* TaNbV2O10 in Pm: GLLB-SC (remark: doubtful) electron effective mass 1.87 m0
* Sc2In3AlN6 in Fmmm, [010], [001] shear strain component = +1.5%: DFT-PBE strain energy 1.149 meV atom⁻¹, σ_shear 2.074 GPa
* trigonal Te: PBE+D3(BJ) crystal density 6.614 g/cm³, average nearest-neighbor distance ⟨dNN⟩ 2.917 Å, lattice parameter a 4.310 Å, c lattice constant 5.975 Å, shortest Te nearest-neighbor distance 2.917 Å; vs lab value: density = 6.24 g/cm³ (hexagonal (trigonal symmetry), 298 K), a = 4.46 Å (trigonal)
* Ti5Nb in Pmmm, biaxially strained by -2.4% in the (010) plane: DFT-PBE longest Ti bond length in the first coordination shell 2.990 Å, strain component in the direction normal to (010) 4.936 %